Computed values

Task: estimate the PET-OMat-S (machine-learned potential) result for IrCoSi₄ in No. 166 (remark: without LO-TO splitting).
Answer: top zone-centre optical mode 345 cm^-1